First-principles data

PBEsol predicts that a (110) slab of L21 MnNi2Al (8.1 Å slab) has a surface energy of 2.02 J m⁻². AM05 predicts that a (11-20) slab of AgInGe2O6 [R-3, No. 148] (10.4 Å slab) (remark: doubtful: it includes the strain energy of another functional's geometry) has a surface energy of 0.55 J m⁻². MACE-MPA-0 (machine-learned potential) predicts that K2Na2OI2 [I4/mmm, No. 139] has a volume per atom of 32.1 A^3/atom. revPBE+D3 gives a (010) slab of GaAlN2 [Cm, No. 8] (4.8 Å slab) a calculated band gap Eg of 1.67 eV. r2SCAN+D4 gives GaAl4As5 [Cm] (remark: doubtful) a conduction-band effective mass of 0.33 m0. MACE-MPA-0 (machine-learned potential) gives Mn2BiSbSe4I2 [Cm, No. 8] a bulk modulus B of 29 GPa. PBE predicts that a neutral missing Sn atom (V_Sn) (next to 4 Sn) in SiSn [P3m1, No. 156] (24-atom supercell) has a DOS within ~0.4 eV of EF of 0.294 states/eV per atom. r2SCAN gives LiFe6Ge4 [R-3m] (remark: not the ground state) a calculated band gap Eg of 0.00 eV. r2SCAN+rVV10 predicts that a 2D form of GaTe [R3m, No. 160] (2L) (remark: doubtful) has an IP of 5.11 eV. Experimentally, GaTe (C2/m) has an ionisation energy of 4.95 eV. r2SCAN predicts that a (001) slab of γ-TaNO (19.2 Å slab) has a CBM depth below vacuum of 4.27 eV. r2SCAN gives the neutral Li interstitial (Li_i) in chalcopyrite CuGaTe2 [I-42d, No. 122] (32-atom simulation cell, with respect to the elemental phases) (remark: doubtful: it includes the strain energy of another functional's geometry) a formation energy of -0.16 eV. r2SCAN gives ThPTe [P4/nmm, No. 129] a volume per atom of 26.6 A^3/atom. MACE-MPA-0 (machine-learned potential) predicts that Cd2Zn2SnGeO8 [Pmm2, No. 25] has a shear modulus (VRH average) of 47.54 GPa, an E_VRH of 127.3 GPa, a Γ-point frequency of the computational cell's topmost phonon branch of 669.3 cm⁻¹, a formation energy referenced to the Pmma phases of CdZnSnO4 and CdZnGeO4 of 7.734 meV per atom, a polycrystalline Poisson's ratio ν (Hill average) of 0.339 and a longitudinal wave velocity of the polycrystalline aggregate of 5.587 km/s. AM05 gives a (10-10) slab of C14 Laves phase YRe2 (9.4 Å slab) (remark: doubtful: it includes the strain energy of another functional's geometry) a surface energy of 2.42 J m⁻². vdW-DF-cx gives a sheet of GeBiSbTe4 [R3m] (1 layer) (remark: doubtful) an IP of 5.22 eV. LDA gives O replacing N (O_N) in Zr2CN [Pmmm, No. 47] (+3% biaxial strain in the (100) plane (cubic {110}), 1 in 8 substituted) (remark: doubtful: it includes the strain energy of another functional's geometry) a substitution energy E_sub of -1.67 eV. r2SCAN+D3(BJ) predicts that the (110) surface of BeSnP2 [I-42d] (7.6 Å film) has an IP of 5.47 eV. PBEsol predicts that a (110) slab of ScTaFe [Fmmm, No. 69] (6.8 Å slab) (remark: doubtful) has a surface energy of 2.39 J m⁻². PBEsol+D3 gives a (110) slab of AlSb (8.7 Å slab) a surface energy of 0.76 J m⁻². PBE gives a neutral missing Ge atom (V_Ge) (site 5 of 6) in SnSi5Ge6 [Pm, No. 6] (24-atom simulation cell, with respect to the elemental phases) a formation energy of 3.22 eV. PBE predicts that a 2D form of HfS2 has an IP of 6.40 eV. r2SCAN gives a (100) slab of Li2MgZrO4 [I-4m2, No. 119] (10.5 Å slab) a surface energy of 1.04 J m⁻². LDA predicts that a 2D form of SnSSe [C2/m, No. 12] (2L) has an IP of 6.31 eV. PW91 predicts that Pb replacing Ta (Pb_Ta) in NbTaC2 [P4/mmm, No. 123] (1 out of 8) has a DOS within ~0.4 eV of EF of 0.354 states/eV per atom. PET-MAD-S 1.6+D3(BJ) (machine-learned potential) gives a 2D form of MoSeTe [P-3m1, No. 164] (2L) a cleavage energy Ecl of 0.47 J m⁻². MACE-MPA-0+D3(BJ) (machine-learned potential) gives a 2D form of MoSSe [P-3m1, No. 164] (1-layer-thick film) a cleavage energy Ecl of 0.48 J m⁻². PET-OMAD-S (machine-learned potential) gives GaAl5P6 [Pmm2, No. 25] an E_form of -0.54 eV atom⁻¹. r2SCAN gives a (110) slab of D03 Fe3Si (4.0 Å slab) a net magnetic moment μ of 1.96 μ_B/atom. PBE0 gives WMoSSe3 [P3m1, No. 156] a calculated largest eigenvalue gap in the neighborhood of the Fermi level of 1.918 eV and a calculated energy gap between occupied and unoccupied states of 1.918 eV. HSE06@PBE predicts that a (001) slab of CdHfO3 [C2/m, No. 12] (21.2 Å slab) has a calculated direct gap Eg,dir of 3.979 eV. LDA predicts that AlInGa2Zn2O8 [Pm] has an E_form of -2.22 eV atom⁻¹. PBE0@PBE gives a (110) slab of Na2HgO2 [I4/mmm, No. 139] (7.4 Å slab) a calculated band gap Eg of 4.25 eV.